Simulation summary

According to DFT (r2SCAN), Lu3InO6 in Ia-3 has an atomic volume of 13.7 Å³ per atom.
According to DFT (r2SCAN), O3RhTl in Pnma has a total magnetic moment per atom of 0.00 μB per atom.
According to an optimally tuned hybrid (PBE-based), Ga2InNO3 in R3m has a tuned short-range Fock exchange fraction α of 21.9 % and a mean-square spread of the Wannier orbital chosen for optimal tuning of 1.75 Å².
At the DFT (r2SCAN) level, Hf7N11ScTi in Cm (remark: the magnetic order is undecided) shows a largest local moment of 0.24 μB, a magnetic polarization J of 0.00 T, a magnitude of the spin polarisation P at the Fermi energy of 0.00 % and an E(lowest non-FM order) − E(FM) of -3 meV per magnetic atom.
At the DD-r²SCANH with spin-orbit coupling level, CuTe4Tl2V in Fddd shows a lowest direct band-to-band transition energy minus band gap in DD-r2SCANH of 0.18 eV.
At the DFT (r2SCAN) level, CsO2Sc in Pna2_1 shows an atomic volume of 21.0 Å³ per atom.
According to DFT (r2SCAN), the (210) surface of Co3SiN4 in Pmn21 has a WF of 5.09 eV.
At the DFT (r2SCAN) level, Ti2OsO6 in P-421m shows a formation energy from the elements of -2.54 eV atom⁻¹.